SnScTe [P4/nmm, #129] was studied in DFT-LDA (remark: without LO-TO splitting), where its highest Γ-point phonon frequency equals 205 1/cm.

Within MACE-MPA-0 (machine-learned potential), Ni2AgCuIn2 [P3m1] (remark: without LO-TO splitting) is found to have a highest Γ-point phonon frequency of 191 1/cm.

Within PET-OMat-S (machine-learned potential), Sn2Pb3STe4 [R3m, #160] (remark: without LO-TO splitting) is found to have a highest Γ-point phonon frequency of 183 1/cm.

Within DFT (PBEsol), Rh2MoTi3 [P-3m1, #164] (remark: without LO-TO splitting) is found to have a highest Γ-point phonon frequency of 275 1/cm.

Within DFT (PBEsol), RuMnNbTi [P4mm, #99] (remark: without LO-TO splitting) is found to have a highest Γ-point phonon frequency of 346 1/cm.

TaCoNiSi3 [R3m] was studied in MACE-MPA-0 (machine-learned potential) (remark: without LO-TO splitting), where its highest Γ-point phonon frequency equals 328 1/cm.

Co3Fe4 [R-3m, #166] was studied in MEAM (force field) (remark: without LO-TO splitting), where its highest Γ-point phonon frequency equals 292 1/cm.

Within MACE-MPA-0 (machine-learned potential), SnFeRuZr [F-43m, #216] (remark: without LO-TO splitting) is found to have a highest Γ-point phonon frequency of 199 1/cm.

Within DFT (PBEsol), V4Cr [R-3m] (remark: without LO-TO splitting) is found to have a highest Γ-point phonon frequency of 280 1/cm.

Within PET-MAD-S 1.6 (machine-learned potential), Zr2BTe [P6_3/mmc, #194] (remark: without LO-TO splitting) is found to have a highest Γ-point phonon frequency of 520 1/cm.

NiCoRhIr [R3m, #160] was studied in MACE-MPA-0 (machine-learned potential) (remark: without LO-TO splitting), where its highest Γ-point phonon frequency equals 252 1/cm.

RbCl2F [Cm, #8] was studied in PET-MAD-S 1.6 (machine-learned potential) (remark: without LO-TO splitting), where its highest Γ-point phonon frequency equals 365 1/cm.